First-principles data

Within PET-OMAD-S (machine-learned potential), β-Nb<sub>2</sub>N (ε<sub>biax</sub> = +1.2% in the (0001) plane) is found to have a volume per atom of 13.4 Å³/atom.
A 2D form of Se1 Te1 W1 (biaxial in-plane strain ε = +1.5%) was studied in Stillinger-Weber (force field) (remark: without LO-TO splitting), where its highest optical phonon frequency at Γ equals 339 1/cm.
rhombohedral Ca2 I1 P1 (space group R-3m) was studied in PBE, where its harmonic mean of the directional hole effective masses equals 0.692 m₀.
Within PBEsol, orthorhombic Nb1 P1 Se1 (space group Immm) is found to have a maximum first-shell bond length around phosphorus of 2.575 Å.
Within PBE, KAgBrI (space group R3m) is found to have a formation energy from the elements of -1.00 eV atom⁻¹.
Within r2SCAN, trigonal Cd1 Te2 Zn1 (space group P3m1) (under biaxial strain of +2% in the (0001) plane, other dimensions fixed) is found to have a nearest-neighbor distance averaged over all atoms of 2.731 Å, a shortest Te–neighbor distance in the first coordination shell of 2.673 Å and a maximum first-shell bond length around tellurium of 2.856 Å.
Within PBE, rutile GeO<sub>2</sub> (remark: doubtful) is found to have a calculated smallest valence-to-conduction band gap at the same k-point of 1.373 eV. Measurements on GeO2 (P42/mnm) find a band gap of 4.68 eV (rutile).
SnSi3C4 (space group P-43m) (-3.6% uniaxial strain along [111], other dimensions held) was studied in PBEsol, where its strain energy E<sub>s</sub> equals 22.04 meV per atom and its σ (uniaxial, tension positive) equals -17.17 GPa.
Within PW91, trigonal Pb2 Si2 Sr1 (space group P-3m1) is found to have a calculated band gap of 0.00 eV.
monoclinic Cu2 In1 O4 Sc1 (space group P2/m) was studied in PBE+U, where its calculated smallest valence-to-conduction band gap at the same k-point equals 1.667 eV.
Within HSE03, a 2D form of Ge1 Sb2 Te4 (remark: doubtful) is found to have an E<sub>vac</sub> − E<sub>VBM</sub> of 4.55 eV.
Within PBE, KInF4 (space group I4/mcm) (remark: doubtful) is found to have a nearest-neighbor distance averaged over all atoms of 2.228 Å and a ⟨d<sub>NN</sub>⟩ (In site, 4-fold coordination) of 2.139 Å.
Within HSE06@PBE, monoclinic C1 O6 Si2 (space group C2) is found to have a calculated smallest valence-to-conduction band gap at the same k-point of 8.635 eV.
Within revPBE, K2NaGaP2 (space group Ibam) (+3% uniaxial strain along [010]) is found to have a conduction-band effective mass of 0.19 m₀.
monoclinic Co1 Cu1 (space group C2/m) was studied in PBEsol, where its minimum nearest-neighbour distance for Cu equals 2.417 Å.
Within PET-OMat-S (machine-learned potential), Ga3In2PAs4 (space group R3m) is found to have a K<sub>0</sub> of 55 GPa.
Within PBEsol, monoclinic Co1 Pt1 Si2 (space group Pm) is found to have a volume per atom of 13.1 Å³/atom.
RuCuAl2 (space group P4/mmm) was studied in r2SCAN, where its lowest optical-branch frequency at the BZ center (negative for an imaginary mode) equals 133.8 1/cm.
Within PBEsol, B2 ScRu (space group Pm-3m) (uniaxial [001] strain of -3.6%) is found to have a near-Fermi-level density of states (DOS, window half-width ≈ 0.2 eV) of 0.885 states/eV per atom, an average band velocity magnitude at E<sub>F</sub> of 5.264 10⁵ m/s, a strain energy E<sub>s</sub> of 15.04 meV per atom and a σ (uniaxial, tension positive) of -8.655 GPa.
monoclinic Ni3 O8 Zr2 (space group C2/c) was studied in r2SCAN, where its largest atomic spin magnetic moment equals 1.380 Bohr magnetons.
Within AM05, CsLiSO4 (space group P63) (remark: doubtful: it includes the strain energy of another functional's geometry) is found to have a formation energy from the elements of -1.92 eV atom⁻¹.
hexagonal Ga2 La1 Pt3 (space group P6/mmm) (ε<sub>biax</sub> = +1% in the (0001) plane) was studied in PBEsol, where its calculated band gap equals 0.00 eV.
Within EAM (force field), cubic Mg1 Zr3 (space group Pm-3m) is found to have a volume per atom of 22.5 Å³/atom.
hexagonal Ag1 As1 Ca1 (space group P-62m) (ε<sub>biax</sub> = +1.6% in the (0001) plane) was studied in PBE, where its strain along the (0001) plane normal equals -1.088 %.